DFT results

Compound; Symmetry; System; Theory; Result
CaMgLa2; P4mm; -; DFT (PBEsol); "single-crystal elastic constant C13 20.93 GPa; single-crystal elastic constant C33 33.53 GPa; single-crystal elastic constant C44 25.10 GPa; ν_VRH 0.239; isotropic aggregate VP 3.283 km s⁻¹; S-wave velocity of the polycrystalline material 1.923 km s⁻¹"
GdNi4As2; P4_2/mnm; (100) face, film thickness 14.4 Å; PET-OMat-S (machine-learned potential); γ_surf 1.95 J/m^2
Pt5Te; C2/m; -; vdW-DF3-opt2; formation energy 0.06 eV/atom
Fe3AlSi2; P6/mmm; -; optPBE-vdW; calculated bandgap energy 0.00 eV